DFT results

GaAg$_2$Ba (space group R-3m), +1% biaxial strain in the (0001) plane by DFT-LDA → calculated band-gap energy 0.0 eV
HgPbSe2 (space group P3m1) by GW (G0W0 from PBE) → calculated band-gap energy 0.7 eV
TiMnO$_3$ (space group R3c), at 8 GPa by r2SCAN meta-GGA → calculated band-gap energy 1.5 eV
MnSiO$_3$ (space group R-3), on the lattice of MnGeO3 by r2SCAN meta-GGA → calculated band-gap energy 3.2 eV
SnSi2 (space group Imm2) by DFT (PBEsol) → calculated band-gap energy 0.2 eV
Ti$_2$CN (space group Cmmm), +1.5% shear strain between [100] and [010] by DFT (PBEsol) → calculated band-gap energy 0.0 eV
NbTaC$_2$ (space group P-6m2), P-6m2 order with 62% unlike pairs by DFT (PBE) → calculated band-gap energy 0.0 eV
GeSiC$_2$ (space group P-6m2), +0.5% uniaxial strain along [0001] by HSE06@PBE → calculated band-gap energy 2.1 eV